Computed values

Crystal; Symmetry; Case; Method; Remark; net unpaired spin inside the atomic Voronoi polyhedron [electrons]
diamond cubic silicon; Fd-3m; substitutional Re, charge 0, spin 1/2, about D2d symmetry, nucleus: Si with 4 Si at 2.35 to 2.36 Å, 4.52 Å from the atom with the most spin, mean of 4 alike; DD-PBE0 on HSE06 geometries; a mean over unlike nuclei or directions; 0.001
4H-silicon carbide; -; F dopant on a C site, 4H polytype, charge +2, spin 1/2, on the quasi-cubic site of C, about Cs symmetry, nucleus: Si with 3 C at 1.82 to 1.84 Å, with the most spin, mean of 2 alike; PBEsol on HSE06 geometries; this charge is never the stable one; 0.198